Computed values

According to r²SCAN, the 24 Zn atoms in InGaZnO4 (amorphous, low density, 5.53 g/cm³) (quenched sample no. 8, free of defects) (remark: not checked against measurements; a learned potential made the glass) has a mean initial-state Zn 1s BE shift of the 20 atoms with 4 O nearest neighbors (vs. the overall Zn mean) of -0.02 eV and a mean initial-state Zn 1s BE shift of the 3 atoms with 5 O nearest neighbors (vs. the overall Zn mean) of 0.04 eV.